Calculated properties

With r2SCAN on HSE06 geometries, we obtain for a titanium-on-gallium substitution in alpha-gallium(III) nitride (charge 0, spin 1/2, about Cs symmetry, nucleus: Ga with 4 N at 1.94 to 1.96 Å, 3.16 Å from the atom with the most spin, mean of 2 alike) (remark: the isotropic part lacks core polarization; in a test radical the isotropic part was over 25% off the all-electron value) a ⁶⁹Ga isotropic hyperfine coupling of 83.5 MHz and an anisotropic part (A∥ − a_iso)/2 of the ⁶⁹Ga hyperfine interaction of 1.93 MHz.